[r2SCAN+rVV10] Cs2TcBr5F (I4mm): distance to the next valence band of its spin = 0.00 eV
[r2SCAN] HfPd6Zn5 (Cmmm): elastic constant (C11) = 207 GPa, elastic constant (C12) = 136 GPa, elastic constant (C13) = 139 GPa, elastic constant (C22) = 210 GPa, elastic constant (C23) = 141 GPa, elastic constant (C33) = 196 GPa
[r2SCAN+rVV10] NaNdTe2 (R-3m): electron mass (in the ab plane) = 0.39 m_e, electron mass (along c) = 0.56 m_e
[r2SCAN] MoPd3Pt3 (P63/m): reflectance (450 nm) = 64 %, reflectance (550 nm) = 67 %, reflectance (633 nm) = 70 %, reflectance (650 nm) = 70 %
[r2SCAN] ZnP2S6 (C2/c): electron effective mass = 0.86 m_e
[r2SCAN+rVV10] AsCl3 (P2_12_12_1): electrons per atom (filled shells, As 4s) = 1.8, band centre from the valence band top (filled shells, As 4s) = -9.14 eV, electrons per atom (filled shells, As 4p) = 2.4, electrons per atom (filled shells, Cl 3p) = 5.3, band centre from the valence band top (filled shells, Cl 3p) = -1.89 eV
[r2SCAN] Ti2Mn2CoIrSi2 (P-4m2): shear modulus = 145 GPa, Young's modulus = 365 GPa, Poisson ratio = 0.25, density = 8.80 g/cm³, hydrostatic bulk modulus = 248 GPa, universal anisotropy index = 0.01
[r2SCAN] Sr2Pt3O9 (I23): magnetisation = 0.12 T, spin polarisation at Fermi level = -93 %
[r2SCAN] SrF (Fddd): electrons outside the atoms per formula unit = 0.27
[r2SCAN] Gd2Si4CN6 (P21/c): elastic constant (C11) = 360 GPa, elastic constant (C12) = 95.7 GPa, elastic constant (C13) = 112 GPa, elastic constant (C22) = 256 GPa, elastic constant (C23) = 113 GPa, elastic constant (C33) = 351 GPa
[r2SCAN] Er3Pt (Pnma): elastic constant (C11) = 102 GPa, elastic constant (C12) = 43.7 GPa, elastic constant (C13) = 51.7 GPa, elastic constant (C22) = 76.1 GPa, elastic constant (C23) = 48.0 GPa, elastic constant (C33) = 101 GPa
[HSE06] HgC2NH2I2 (P-1): computed band gap = 3.3 eV